AlGa2P3 (Cmc2_1, No. 36) | r²SCAN | density: 3.524 g/cm³ | mean distance to the nearest neighbour: 2.362 Å | lattice constant a: 11.55 Å | lattice constant b: 6.668 Å | lattice constant c: 6.345 Å | mean distance from the P site to its 4 nearest neighbours: 2.365 Å
AlMo6Sn (Pm-3, No. 200) | r²SCAN | density: 9.418 g/cm³ | mean distance to the nearest neighbour: 2.545 Å | lattice constant a: 5.029 Å | mean distance from Sn to its 12 nearest neighbours: 2.824 Å | mean distance from Al to its 12 nearest neighbours: 2.798 Å
ordered Cs0.5K0.5NaSe (P4mm, No. 99) | r²SCAN | density: 3.293 g/cm³ | mean distance to the nearest neighbour: 3.143 Å | lattice constant a: 4.882 Å | lattice constant c: 7.954 Å | mean distance from the Se site to its 4 nearest neighbours: 2.929 Å
O4Pb3 (P2_1/c, No. 14) | r²SCAN+rVV10 | density: 8.889 g/cm³ | mean distance to the nearest neighbour: 2.178 Å | lattice constant a: 8.412 Å | lattice constant b: 5.171 Å | lattice constant c: 5.930 Å | β of the conventional cell: 96.79 ° [experimental value: O4Pb3 (minium, P42/mbc): density 9100 kg/m³, or 9.1 g/cm³]
ordered ZnAl1.5In0.5O4 (R-3m, No. 166) | r²SCAN | density: 5.274 g/cm³ | mean distance to the nearest neighbour: 1.943 Å | lattice constant a: 5.784 Å | lattice constant c: 14.82 Å | mean distance from Al to its 6 nearest neighbours: 1.932 Å | mean distance from In to its 6 nearest neighbours: 2.118 Å
Ba10SbP7 (C2) | r²SCAN | density: 4.638 g/cm³ | mean distance to the nearest neighbour: 3.038 Å | lattice constant a: 8.506 Å | lattice constant b: 16.82 Å | lattice constant c: 8.572 Å | β of the conventional cell: 91.08 °
CrIn2N3 (C2/m, No. 12) | GGA-PBEsol | density: 7.859 g/cm³ | mean distance to the nearest neighbour: 2.191 Å | lattice constant a: 14.01 Å | lattice constant b: 3.185 Å | lattice constant c: 3.147 Å | β of the conventional cell: 103.0 °
Br6STl2 (Fm-3m, No. 225) | HSE | density: 5.404 g/cm³ | mean distance to the nearest neighbour: 2.745 Å | lattice constant a: 10.42 Å | mean distance from Br to its nearest neighbour: 2.476 Å
O4SrY2 (Fd-3m, No. 227) | HSE | density: 4.707 g/cm³ | mean distance to the nearest neighbour: 2.303 Å | lattice constant a: 9.760 Å | mean distance from Sr to its 4 nearest neighbours: 2.399 Å [experimental value: O4SrY2 (Pnma): density 5.28 g/cm³ (polycrystal, 298 K, 98.8% dense, geometric measurement)]
Cu7Ir (Fm-3m, No. 225) | r²SCAN | density: 11.11 g/cm³ | mean distance to the nearest neighbour: 2.563 Å | lattice constant a: 7.249 Å | mean distance from the Ir site to its 12 nearest neighbours: 2.563 Å
Ba5CaSr2Ta4O18 (P-6) | r²SCAN | density: 6.495 g/cm³ | mean distance to the nearest neighbour: 2.126 Å | lattice constant a: 6.040 Å | lattice constant c: 15.49 Å | mean distance from Ba to its 6 nearest neighbours: 2.781 Å | mean distance from Ca to its 6 nearest neighbours: 2.735 Å
C2Ti3 (R-3m, No. 166) | r²SCAN | density: 4.611 g/cm³ | mean distance to the nearest neighbour: 2.102 Å | lattice constant a: 3.072 Å | lattice constant c: 22.16 Å | mean distance from the Ti site to its first shell of neighbours: 2.137 Å
Fe2ZnGaAl2 (Amm2) | GGA-PBEsol | density: 6.680 g/cm³ | mean distance to the nearest neighbour: 2.440 Å | mean distance from Ga to its 14 nearest neighbours: 2.722 Å | mean distance from Zn to its 14 nearest neighbours: 2.712 Å
MgCuSe2 (Cm) | r²SCAN | density: 4.400 g/cm³ | mean distance to the nearest neighbour: 2.420 Å | lattice constant a: 13.44 Å | lattice constant b: 4.061 Å | lattice constant c: 6.982 Å | β of the conventional cell: 103.2 °
CsKP2O4 (C2) | r²SCAN | density: 3.258 g/cm³ | mean distance to the nearest neighbour: 1.942 Å | lattice constant a: 7.066 Å | lattice constant c: 4.930 Å | β of the conventional cell: 116.9 ° | mean distance from the P site to its 4 nearest neighbours: 1.798 Å
ordered TiGa0.5Al0.5 (Fm-3m, No. 225) | r²SCAN | density: 5.072 g/cm³ | mean distance to the nearest neighbour: 2.735 Å | lattice constant a: 6.317 Å | mean distance from the Ti site to its 8 nearest neighbours: 2.735 Å
ordered In0.5Al0.25Ga0.25P0.75As0.25 (Cm, No. 8) | HSE | density: 4.354 g/cm³ | mean distance to the nearest neighbour: 2.441 Å | lattice constant a: 8.106 Å | lattice constant b: 8.080 Å | lattice constant c: 5.756 Å | β of the conventional cell: 90.01 °
LaO3Tl (P6_3/mmc, No. 194) | r²SCAN | density: 7.857 g/cm³ | mean distance to the nearest neighbour: 2.230 Å | lattice constant a: 3.954 Å | lattice constant c: 12.22 Å | mean distance from the Tl site to its 5 nearest neighbours: 2.224 Å
Ga4P4SZn (R3m, No. 160) | r²SCAN | density: 4.120 g/cm³ | mean distance to the nearest neighbour: 2.337 Å | lattice constant a: 3.848 Å | lattice constant c: 47.18 Å | mean distance from the Zn site to its 4 nearest neighbours: 2.370 Å
GaBiSe (P21/m) | r²SCAN+D3(BJ) | density: 6.662 g/cm³ | mean distance to the nearest neighbour: 2.567 Å | lattice constant a: 6.247 Å | lattice constant b: 3.976 Å | lattice constant c: 7.529 Å | β of the conventional cell: 107.6 °
ordered In0.5Al0.5Te (I4/mcm, No. 140) | GGA-PBEsol | density: 5.700 g/cm³ | mean distance to the nearest neighbour: 2.822 Å | lattice constant a: 8.324 Å | lattice constant c: 6.676 Å | mean distance from the Te site to its 2 nearest neighbours: 2.649 Å
GeRu (R-3m, No. 166) | r²SCAN | density: 9.005 g/cm³ | mean distance to the nearest neighbour: 2.511 Å | lattice constant a: 4.142 Å | lattice constant c: 12.94 Å | mean distance from the Ru site to its 7 nearest neighbours: 2.553 Å
AlAs2Ga2N (Cm, No. 8) | r²SCAN | density: 5.010 g/cm³ | mean distance to the nearest neighbour: 2.112 Å | lattice constant a: 12.37 Å | lattice constant b: 3.743 Å | lattice constant c: 5.201 Å | β of the conventional cell: 114.6 °
ordered Ta0.5Nb0.5W2 (P-3m1, No. 164) | r²SCAN | density: 16.97 g/cm³ | mean distance to the nearest neighbour: 2.768 Å | lattice constant a: 4.527 Å | lattice constant c: 5.564 Å | mean distance from the Nb site to its 8 nearest neighbours: 2.780 Å